Q: What does DFT-r2SCAN give for the (112) surface of TlPrMo2O8 [P4/nnc] (ending in O over O and O)?
A: The O surface-atom displacement along the outward normal, referenced to the slab center is -0.44 Å.

Q: What does DFT-r2SCAN give for the (011) surface plane of triclinic KSb2PO12S2 [P-1, triclinic] (outermost layer K, subsurface O)?
A: The K surface-atom displacement along the outward normal, referenced to the slab center is -0.63 Å.

Task: estimate the DFT-r2SCAN result for the (102) surface plane of tetragonal AlGaCu2Se4 [I-42m, tetragonal] (outermost layer AlGaCu2Se4, subsurface AlGaCu2Se4).
Answer: Ga surface-atom displacement along the outward normal, referenced to the slab center -0.59 Å, Al surface-atom displacement along the outward normal, referenced to the slab center -0.69 Å and Cu surface-atom displacement along the outward normal, referenced to the slab center -0.55 Å

Task: estimate the DFT-r2SCAN result for the (21-31) surface plane of phenacite-type lithium molybdate (outermost layer Li, subsurface Li and O).
Answer: Li surface-atom displacement along the outward normal, referenced to the slab center -0.66 Å

Task: estimate the r²SCAN+U result for the (11-20) surface of La2MgVO6 [R-3] (ending in O over O and O).
Answer: O surface-atom displacement along the outward normal, referenced to the slab center -0.27 Å

Q: What does DFT-r2SCAN give for the (210) surface of HfCuSi [Pnma] (ending in Si over Hf)?
A: The Si surface-atom displacement along the outward normal, referenced to the slab center is 0.01 Å.

Task: estimate the DFT-r2SCAN result for the (0001) surface plane of trigonal strontium zinc tantalate (Sr3ZnTa2O9) [P-3m1, trigonal] (outermost layer half a plane of Zn, subsurface Sr).
Answer: Zn surface-atom displacement along the outward normal, referenced to the slab center -0.63 Å

Task: estimate the DFT-r2SCAN result for the (100) surface plane of tetragonal Mo2Si [I4/mcm, tetragonal] (outermost layer Mo, subsurface Si).
Answer: Mo surface-atom displacement along the outward normal, referenced to the slab center -0.23 Å

Task: estimate the DFT-r2SCAN result for the (0001) surface plane of hexagonal CuSrAs [P63/mmc, hexagonal] (outermost layer half a plane of Sr, subsurface CuAs) (remark: The ionisation energy lies outside the usual range, so it may be wrong).
Answer: Sr surface-atom displacement along the outward normal, referenced to the slab center -0.34 Å

Task: estimate the DFT-r2SCAN result for the (0001) surface plane of hexagonal dinickel germanide (Ni2Ge) [P63/mmc, hexagonal] (outermost layer half a plane of Ni, subsurface NiGe).
Answer: Ni surface-atom displacement along the outward normal, referenced to the slab center -0.32 Å

Task: estimate the r²SCAN+U result for the (010) surface plane of monoclinic V3O5F3 [Cc, monoclinic] (outermost layer F, subsurface F and 2 O).
Answer: F surface-atom displacement along the outward normal, referenced to the slab center -0.17 Å

Task: estimate the DFT-r2SCAN result for the (010) surface plane of eta-Sn4Au [Ccce, orthorhombic] (outermost layer 2 Sn, subsurface Au).
Answer: Sn surface-atom displacement along the outward normal, referenced to the slab center -0.12 Å